monoclinic FeAsP (space group P2<sub>1</sub>/c, monoclinic) by r²SCAN -> square root of the per-axis mean-square displacement (MSD) of Fe at 0 K 0.034 Å, square root of the per-axis mean-square displacement (MSD) of As at 0 K 0.034 Å, square root of the per-axis mean-square displacement (MSD) of P at 0 K 0.042 Å
monoclinic SnTeSe<sub>4</sub> (space group P2/m, monoclinic) by HSE06 + spin-orbit coupling -> Seebeck coefficient S of the undoped material at 300 K 1 μV K⁻¹, Seebeck coefficient S of the undoped material at 600 K 27 μV K⁻¹, Seebeck coefficient S of the undoped material at 900 K 20 μV K⁻¹
hexagonal Cr<sub>2</sub>Cs<sub>3</sub>Br<sub>9</sub> (space group P6<sub>3</sub>/mmc, hexagonal) by r2SCAN+U+rVV10 (remark: without LO-TO splitting) -> highest optical phonon frequency at Γ 292 1/cm
hexagonal AlMnLa<sub>3</sub>S<sub>7</sub> (space group P6<sub>3</sub>, hexagonal) by r²SCAN -> thermal pressure coefficient along the a axis at 300 K 2.1 MPa/K, temperature derivative of thermal pressure in the b direction at 300 K 2.1 MPa/K, temperature derivative of thermal pressure in the c direction at 300 K 1.7 MPa/K
monoclinic MgCuLaSe<sub>3</sub> (space group P2<sub>1</sub>/m, monoclinic) by r²SCAN -> wavenumber of the most intense infrared band 180 1/cm, band strength A of the most intense IR absorption 471 km/mol, IR intensity summed over all modes 1907 km/mol, highest infrared-active longitudinal optical mode frequency 271 1/cm
olivine-type sodium tetrachlorozincate by r²SCAN -> formation energy -1.81 eV per atom
rhombohedral NaSr<sub>3</sub>Be<sub>3</sub>B<sub>3</sub>O<sub>9</sub>F<sub>4</sub> (space group R3m, rhombohedral) by r²SCAN -> phonon free energy at 50 K 91 meV per atom, phonon free energy at 100 K 89 meV per atom, phonon free energy at 200 K 80 meV per atom, phonon free energy at 298 K 65 meV per atom, phonon free energy at 600 K -13 meV per atom, phonon free energy at 1000 K -167 meV per atom
tetragonal lanthanum copper oxysulfide (LaCuOS) (space group P4/nmm, tetragonal) by r²SCAN -> static dielectric constant 20.8